First-principles data

When an isolated system of one neutral oxygen atom and one neutral gallium atom (lowest-lying state found, measured from the free-atom dissociation limit) is calculated with scalar-relativistic Hartree-Fock (remark: not checked against measurements), the interaction energy (0.9 Å apart) is 59.54 eV, the interaction energy (1 Å apart) is 34.91 eV, the interaction energy (1.1 Å apart) is 19.39 eV, the interaction energy (1.2 Å apart) is 9.836 eV, the interaction energy (1.3 Å apart) is 4.230 eV and the interaction energy (1.4 Å apart) is 1.144 eV.
We ran r²SCAN on an ordered alloy with Ga substituting for 1 of 16 Si atoms in Si (Fd-3m) (neutral Si15Ga supercell, space group F-43m, (111)[11-2] shear, all other stress components relaxed) and found that its volume change (at 1.4% shear strain) is 0.0 %, its volume change (at 3.5% shear strain) is 0.0 %, its volume change (at 7% shear strain) is -0.1 %, its volume change (at 10.5% shear strain) is -0.3 %, its volume change (at 14% shear strain) is -0.5 % and its volume change (at 17.5% shear strain) is -0.9 %.
When a (201)-oriented HfSi surface (Pnma) (outer planes as cut: Si/Si/HfSi/Hf at depths of 0.0/0.3/0.9/1.5 Å, axes: 6.9 × 3.8 × 5.2 Å) is calculated with optB88-vdW//rev-vdW-DF2 (remark: not checked against measurements), the surface energy (at mid-range chemical potentials) is 2.20 J/m2.
We ran ωB97M-V//ωB97X-D3(BJ) on the gas-phase reaction MoOF4 + Si(O)(OSiH3)2 → MoO(OSiF(OSiH3)2)F3 (second reactant: a molecular model of a silanone, which is an Si=O; surface modeled: silica) (remark: not checked against measurements; the new group bends back onto the metal, which a surface may not allow) and found that its reaction enthalpy at 298 K is -342.1 kJ/mol, its Gibbs energy of reaction at 100 °C and 1 bar is -270.7 kJ/mol, its Gibbs energy of reaction at 200 °C and 1 bar is -251.7 kJ/mol, its Gibbs energy of reaction at 300 °C and 1 bar is -233.0 kJ/mol and its Gibbs energy of reaction at 400 °C and 1 bar is -214.4 kJ/mol.
We ran r²SCAN on polar orthorhombic (Pca21) ZrO2 with Y on 6.25% of the cation sites, Ce on 3.12% of the cation sites and compensating vacancies on 1.56% of the O sites (stress-free, one quasi-random Zr29Y2CeO63 cell, single domain, axis 1 the long one and 3 along the polarization as counted from fluorite) (remark: not checked against measurements) and found that its elastic constant C11 is 333 GPa, its elastic constant C22 is 371 GPa, its elastic constant C33 is 371 GPa, its elastic constant C23 is 124 GPa, its elastic constant C13 is 106 GPa and its elastic constant C12 is 132 GPa.
When the etch step (*O)3SiF + HF(g) + HF(g) → (*O)2SiF2 + *OH + HF(g) (HF breaking the Si-O back bond, with a second HF as the proton's relay) on amorphous SiO2 surface bearing 1.4 free OH groups per square nanometer (cleavage of the 1.65 Å bond of the Si initially coordinated by F at 1.58 Å and O at 1.63, 1.63 and 1.65 Å, cell area 1.45 nm²) is calculated with r2SCAN+rVV10 (remark: one patch of a glass that a learned potential made; one site of one small amorphous model; other bonds change too; the surface is metastable, as it has a lower form), the Si-F distance at the transition state (a bond that the reaction forms) is 1.95 Å, the F-H distance at the transition state (a bond that the reaction forms) is 1.17 Å, the O-H distance at the transition state (a bond that the reaction forms) is 1.18 Å, the F-H distance at the transition state (a bond that the reaction breaks, shorter of two) is 1.12 Å, the F-H distance at the transition state (a bond that the reaction breaks, longer of two) is 1.17 Å and the Si-O distance at the transition state (a bond that the reaction breaks) is 1.86 Å.
We ran PBE0-D3(BJ)/SMD//B3LYP-D4 on Ge–Cl bond cleavage in Ge(OH)3-Cl via acid hydrolysis with H3O⁺ in water (3 additional explicit H₂O, etchant at 1 mol L⁻¹, alternative pathway (associative) rather than the lowest found) (remark: this method missed its lab check; probably too high, as the hydronium must stay beside the bond) and found that its Gibbs energy barrier at 25 °C (largest rise from the reactants or any minimum reached first) is 79.4 kJ/mol.
We ran binary-encounter-Bethe (BEB) theory on Hartree-Fock orbitals with an ωB97M-V threshold on gaseous Si(NMe2)3(OEt) (name: tris(dimethylamino)(ethoxy)silane) (remark: not checked against measurements) and found that its electron-impact ionization rate coefficient (Maxwellian electrons, kT = 2 eV) is 8e-16 m³/s, its electron-impact ionization rate coefficient (Maxwellian electrons, kT = 3 eV) is 5.8e-15 m³/s, its electron-impact ionization rate coefficient (Maxwellian electrons, kT = 5 eV) is 3.7e-14 m³/s and its electron-impact ionization rate coefficient (Maxwellian electrons, kT = 10 eV) is 2e-13 m³/s.
When an ordered monolayer of the phosphonic acid C12H27O3P (R-PO(OH)2 → RPO3* + H2, R = dodecyl) on bare Cu(111) (3.64 molecules per nm², 1 per cell) is calculated with rev-vdW-DF2 (remark: this kind of calculation missed its lab check; such changes were mostly too negative), the change in work function on coating is -0.71 eV.
When the aqueous cleavage of the Si-C bond of SiF3-CH2SiH3 (a cluster model of SiC or SiCO) by acid hydrolysis with H3O⁺ (3 further explicit waters, etchant at 1 mol/L, associative path) is calculated with DLPNO-CCSD(T)/CBS//B3LYP-D4 plus ωB97M-V/SMD solvation (remark: this method missed its lab check; the change with temperature is unreliable; probably too high, as the hydronium must stay beside the bond), the log10 of the Eyring rate per bond in s⁻¹ (80 °C, 1 mol/L of etchant) is -17.9 and the log10 of the Eyring rate per bond in s⁻¹ (160 °C, 1 mol/L of etchant) is -14.2.
We ran RPBE//r2SCAN+rVV10 on the etch step (*Ge)2(*GeH)Ge(OH) + HCl(g) → (*Ge)2(*GeH)GeCl + H2O(g) (HCl replacing OH) on (100) face of germanium in the 2×1 reconstruction, with each dimer passivated by one OH and one H and OH confined to one side of the row (at the Ge that starts bonded to O at 1.80, Ge at 2.44, Ge at 2.45 and Ge at 2.52 Å, whose 1.80 Å bond breaks, 1.28 nm² cell) (remark: r2SCAN+rVV10 missed its lab check on barriers; a higher saddle may lie on the way; the saddle covers only a later part of the step) and found that its activation barrier (from the start of the path) is -0.01 eV, its transition-state energy (relative to the separated reactants) is -0.12 eV and its overall barrier (largest rise from any state to a later one, desorption included) is 0.13 eV.
We ran transition-state theory with Eckart tunneling on ωB97M-V//ωB97X-D3(BJ) on MoO2Br2 + CH3OH → MoO(CH3O)(OH)Br2 (addition, gas phase) (remark: not checked against measurements; may be far slower at low pressure) and found that its log10 of the reaction probability per collision (100 °C, high-pressure limit) is -14.8, its log10 of the reaction probability per collision (200 °C, high-pressure limit) is -12.9, its log10 of the reaction probability per collision (300 °C, high-pressure limit) is -11.6 and its log10 of the reaction probability per collision (400 °C, high-pressure limit) is -10.7.
When a substitutional chlorine impurity at the silicon site in WSi2 (I4/mmm) is calculated with r²SCAN, the relaxation volume (225-site supercell) is 5.9 Å³, the distance from the defect atom to the nearest W atom is 2.40 Å, the displacement of the Cl defect atom from the center of its site is 0.24 Å and the Bader charge of the Cl defect atom is -0.72 e.
When a Zn atom (bonded to 4 O; 3.91 Å from the defect) at an O vacancy (charge 0; the missing O was bonded to 1 Ga and 3 Zn; nearest metals Ga at 1.6 Å, Zn at 1.8 Å, Zn at 2.5 Å, Zn at 2.7 Å and Ga at 3.6 Å) in amorphous GaZnO_x (Ga/Zn = 1/1) is calculated with r²SCAN (remark: such values missed their lab check; a learned potential made the glass), the quadrupole coupling C_Q of ⁶⁷Zn is -21.7 MHz and the field-gradient asymmetry η is 0.38.
When a single Sn atom adsorbed on the pristine β-Mo2N(001) surface (prior to any reaction with the substrate) is calculated with r2SCAN+rVV10 (remark: this method missed its lab check; the slab's magnetism may be an artefact), the binding energy against the free atom (positive if bound) is 4.50 eV.
When the gas-phase dissociative electron attachment e⁻ + SiEt(OMe)2 → SiEt(OMe) + OCH3⁻ is calculated with r2SCAN-D4//ωB97X-D3(BJ) (remark: not checked against measurements), the thermochemical threshold energy at 0 K is 2.03 eV.
When atomic O adsorbed on Rh(211) precovered with 1.7 hfac per nm² (1.78 nm² cell, hfac: hexafluoroacetylacetonate) is calculated with r2SCAN+rVV10//rev-vdW-DF2 (remark: the same calculation in rev-vdW-DF2 missed its lab check on clean surfaces; the search may have missed a lower arrangement of the layer; the slab's lower magnetic state isn't used; the clean surface's cell may differ in width), the change in adsorption energy from the clean surface (positive if weaker) is 0.05 eV.
When atomic hydrogen adsorbed on ruthenium (0001) with C6H6 preadsorbed at 1.3 per nm² (cell cross-section 1.59 nm^2) is calculated with optB88-vdW//rev-vdW-DF2 (remark: the same calculation in rev-vdW-DF2 missed its lab check on clean surfaces), the formation energy (against H2(g)) is -0.53 eV.
When the reaction Si-O + NH3 → Si-NH2 + H-O of one molecule with one Si-O bond in amorphous Si4O5N2 (at one 1.67 Å bond picked for a low transition state and for a low product, with the attacked Si bonded to 3 O and 1 N, and the leaving O to 2 Si at an angle of 91° to the bond) is calculated with PBE0-D3(BJ) on r2SCAN+rVV10 geometries (remark: a learned potential made the glass; the highest of 2 saddles), the calculated gap of the cell at Γ (at the transition state) is 6.15 eV.
We ran PBEsol on polar Pca2₁ HfO2 containing Ca on 6.25% of cation sites together with compensating O-site vacancies on 3.12% of O sites (cell and ions relaxed to zero stress, single Hf30Ca2O62 SQS cell) (remark: not checked against measurements) and found that its lattice constant a is 5.238 Å, its lattice constant b is 5.022 Å and its lattice constant c is 5.083 Å.
We ran HSE06 on V_O defect in the interface region of a-SiO2 on a-InGaZnO4, interface model 2 (mixed Ga/In/Zn coordination (1/2/1), 2.1 Å inside a-InGaZnO4 from interface 2) (remark: one site in one model; a metastable level; the glass itself may hold the carrier; a charge may be bound only by the small cell; this method missed its lab check; includes rebonding) and found that its vertical level above valence band of amorphous InGaZnO4 (charge 0 to +1) is 1.30 eV, its relaxation energy after the vertical transition (charge 0 to +1) is 1.30 eV and its mass-weighted displacement ΔQ between the charge states (+1/0) is 9.9 amu^½ Å.
When a Zn atom (bonded to 4 O; 3.84 Å from the defect) at interstitial H (charge -1; as H on metal; nearest metals Zn at 1.6 Å, Zn at 1.7 Å, Zn at 2.2 Å, Zn at 2.8 Å and Zn at 3.2 Å) in amorphous GaZnO_x (Ga/Zn = 1/5) is calculated with HSE06 on r2SCAN geometries (remark: such values missed their lab check; a learned potential made the glass; usually not the lowest form at this charge; includes a lasting rearrangement of the glass), the quadrupole coupling C_Q of ⁶⁷Zn is 30.6 MHz.
We ran HSE06 on a trivalent germanium defect (bonded to two Ge and one O) capped with H near the (001) Ge/SiO2 interface (at a depth of 0.6 Å in the Ge from interface 1) (remark: one site in one model) and found that its net spin moment (charge state 0) is 0.00 μB.
We ran transition-state theory on optB88-vdW//r2SCAN+rVV10 (no better than guessing on published processes) on the initial uptake of bis(ethylcyclopentadienyl)ruthenium after the inhibitor benzotriazole (100 Pa; a layer with a one-molecule gap in each cell wherever it stays) on bare Ru(0001) versus methylated amorphous SiO2 (a model of SiOCH), with 2.8 Si-CH3 and 1.4 OH per nm² (precursor at 10 Pa) (remark: r2SCAN+rVV10 missed its lab check on sticking probabilities; first steps on ideal surfaces, not a film's selectivity; one patch of a glass that a learned potential made; the limits are for a further step that takes 1 s or no time; the slab may have a lower form; this approach missed its lab check on selectivity; uptake on Ru(0001) may be too high; uptake on SiOCH may be too high) and found that its lower limit of log10 of the uptake rate on Ru(0001) over that on SiOCH (150 °C) is 14.4 and its upper limit of log10 of the uptake rate on Ru(0001) over that on SiOCH (150 °C) is 18.1.
When cobalt in an interstitial position in ordered Ga0.125Al0.875N (Cm) (ordered alloy, chemical potentials referenced to the elemental phases) is calculated with rev-vdW-DF2 with HSE06 band edges (remark: a lower state may be missing; not checked against measurements), the formation energy with Fermi level in mid gap is 5.30 eV and the most stable charge with Fermi level in mid gap is 1 e.
We ran r²SCAN on an In atom (bonded to 5 O; 3.69 Å from the defect) at an O vacancy (charge +2; the missing O was bonded to 3 In; nearest metals In at 2.2 Å, In at 2.5 Å, Ga at 2.7 Å, Zn at 2.7 Å and Zn at 2.8 Å) in amorphous In-Ga-Zn oxide (In:Ga:Zn = 2:1:1) (remark: such values missed their lab check, which had only other elements; a learned potential made the glass; includes a lasting rearrangement of the glass) and found that its quadrupole coupling C_Q of ¹¹⁵In is -297 MHz and its field-gradient asymmetry η is 0.43.
When an O atom (bonded to 1 In, 1 Ga and 1 Zn; 2.87 Å from the defect) at an O vacancy holding one H (charge -1; as H on metal; the missing O was bonded to 1 In, 1 Ga and 1 Zn; nearest metals Ga at 1.8 Å, Zn at 2.1 Å, In at 2.7 Å, In at 3.0 Å and Zn at 3.0 Å) in amorphous 5:1:6 indium-gallium-zinc oxide is calculated with r²SCAN (remark: not checked against measurements; a learned potential made the glass; it may ionize in a larger cell; metals trap two of the electrons, and in HSE06 such forms are almost never as stable as charge +1; includes a lasting rearrangement of the glass; without the cell's charged background, about 0.2 eV higher per unit of positive charge; with the core hole its sign may differ), the initial-state O 1s binding-energy shift (relative to its element's mean in the defect-free film) is 0.30 eV and the initial-state O 1s binding-energy shift (relative to the same atom without the defect) is 0.08 eV.
We ran r2SCAN+rVV10 on a single Rh adatom on the adsorbate-free W-terminated WC(0001) face and found that its distance to the nearest W atom (at the easiest hop's saddle) is 2.45 Å, its height above the clean surface's outermost atom (at the easiest hop's saddle) is 1.90 Å, its Bader charge (at the easiest hop's saddle) is -0.68 e and its magnitude of its Hirshfeld spin moment (at the easiest hop's saddle) is 0.73 μB.
We ran HSE06-D3(BJ) on r2SCAN+rVV10 geometries on an AbA–CbC bilayer heterostructure with MoSe2 beneath H-MoSTe (atomic planes Te, Mo, S from the top down) (stacking sequence read from the bottom up, capital letters denote anions, lattice-matched by strain) (remark: not checked against measurements) and found that its electrostatic potential step (vacuum above minus below) is 1508.7 mV.
We ran RPBE//r2SCAN+rVV10 on the reaction N(surface) + 3/2 F2(g) → 3 F(surface) + 1/2 N2(g) on formerly bare AlN(10-10) after exchanging 2.2 N per nm² for F at 3 F per N (0.93 nm^2 surface supercell) (remark: not checked against measurements) and found that its mean reaction energy (from zero up to this coverage) is -13.11 eV.
When the lithium–copper complex (Li(i)–Cu(Zn)) in wurtzite ZnO (P6_3mc) (minimum-energy configuration at every charge state) is calculated with r²SCAN (remark: not checked against measurements), the transition level above valence band (+1/0) is 0.63 eV, the pressure coefficient of the transition level's height above the valence band (+1/0) is 15 meV/GPa and the pressure coefficient of the transition level's depth below the conduction band (+1/0) is -5 meV/GPa.
We ran r2SCAN-D4//ωB97X-D3(BJ) on the gas-phase ion-pair formation e⁻ + Ru(CO)4(NCMe) → Ru(CO)4⁻ + MeCN⁺ + e⁻ (NCMe: acetonitrile) (remark: not checked against measurements) and found that its thermochemical threshold energy at 0 K is 10.50 eV.